Calculated properties

compound & space group & case & functional & calculated band gap E_g [eV] \\
\hline
orthorhombic C14H8Se2 & Pbca & P = 2 GPa & HISS & 3.29 \\
Li5NCl2 & Immm & - & HSE06 & 3.50 \\
CoPt2Cu2 & P-3m1 & +2.4% uniaxial strain along [0001] & AM05 & 0.00 \\
rhombohedral HfTi5CrN7 & R3m & - & r²SCAN & 0.00 \\